We ran r²SCAN on Sc$_{6}$MgAl$_{2}$ (P4$_{2}$/mnm, tetragonal) and found that its cell volume per atom is 22.0 Å3/atom.
We ran r²SCAN on LaGaO$_{3}$ (P4/mbm, tetragonal) and found that its per-atom electron population of the occupied La(5d) states is 1.1, its centroid of the occupied La 5d PDOS (E$_{VBM}$ = 0) is -2.41 eV, its per-atom electron population of the occupied La(4f) states is 0.2, its centroid of the occupied La 4f PDOS (E$_{VBM}$ = 0) is -1.41 eV, its per-atom electron population of the occupied Ga(4s) states is 0.5 and its centroid of the occupied Ga 4s PDOS (E$_{VBM}$ = 0) is -5.95 eV.
We ran r²SCAN+rVV10 on Rb$_{2}$YbBr$_{4}$ (I4/mmm, tetragonal) and found that its electron DOS mass m$_{de}$ is 0.37 m₀, its electron effective density of states (Nc) at 300 K is 5.7e+18 per cm³, its energy difference between the first and second conduction bands is 0.49 eV, its density of states effective mass of holes is 34 m₀, its effective density of states in the valence band at 300 K is 5.1e+21 per cm³ and its energy offset between the first and second valence bands is 0.00 eV.
When KSr3IrO6 (R-3c) is calculated with r²SCAN, the calculated minimum direct band gap is 0.13 eV and the calculated fundamental gap including spin–orbit effects is 0.11 eV.
When YMg4Ga2 (Cmmm) is calculated with r²SCAN, the width of the hyperbolic frequency range is 0.00 eV and the average interband ε₂ between 800 and 2500 nm is 35.
When (HBr)(Br$_{2}$) (P$\bar{1}$, triclinic) is calculated with r²SCAN+rVV10, the cell volume per atom is 26.3 Å3/atom.
When EuZn$_{11}$ (I4$_{1}$/amd, tetragonal) is calculated with r²SCAN, the modulus of rigidity (G) is 60.2 GPa, the modulus of elasticity in tension is 146 GPa, the negative ratio of transverse to axial strain is 0.22, the mass per unit volume is 7.73 g/cm3, the inverse volume compressibility is 86.1 GPa and the universal anisotropic index is 0.03.
We ran r²SCAN on TaCo$_{2}$B (P2$_{1}$/c, monoclinic) and found that its maximum sphere-projected spin moment is 1.21 μ_B and its energy difference E$_{non}$-AM − E$_{AM}$ between the most stable non-altermagnetic and altermagnetic orders is -11 meV per magnetic atom.
We ran r²SCAN+rVV10 on Ba$_{3}$AsN (Pm$\bar{3}$m, cubic) and found that its distance between the nearest barium and nitrogen atoms is 2.69 Å and its distance between the nearest barium and arsenic atoms is 3.81 Å.
We ran r²SCAN on ordered LaMg$_{1.5}$Zn$_{0.5}$ (R$\bar{3}$m, rhombohedral) (remark: metallic, and in good metals electrons carry most of the heat) and found that its K/μ is 1.73, its longitudinal elastic wave velocity (v$_{l}$) is 4.05 km/s, its transverse sound velocity is 2.32 km/s, its mean sound speed is 2.57 km/s, its Debye temperature is 258 K and its κ$_{L}$,min is 0.55 W/(m K).
When Sb$_{2}$TeSe$_{2}$ (R$\bar{3}$m, rhombohedral) is calculated with GW (G0W0 from r²SCAN), the calculated minimum direct band gap is 0.70 eV, the Z$_{VBM}$ is 0.75, the quasiparticle residue at the bottom of the conduction band is 0.77, the calculated fundamental gap including spin–orbit effects is 0.45 eV and the calculated SOC-corrected minimum direct gap is 0.45 eV.
When Rb$_{3}$MoH$_{7}$ (Fmm2, orthorhombic) is calculated with r²SCAN, the effective electron mass in the a direction is 1.6 m₀, the electron effective mass along [010] is 1.6 m₀ and the electron effective mass along the c axis is 5.0 m₀.